First-principles data

With HSE06, we obtain for interstitial Ti in HfO2 in P42/nmc (remark: a lower state may be missing; a further charge may be stable; this method missed its lab check) a q$_{max}$ (stable charge states) of 4 e and a lowest thermodynamically stable charge state of 0.00 e.
With HSE06, we obtain for a lithium-for-germanium substitution in ordered Ge$_{0.25}$Si$_{0.75}$ in P$\bar{4}$m2, no. 115 (alloy with an ordered atomic arrangement) (remark: this method missed its lab check) a q$_{max}$ (stable charge states) of 1 e.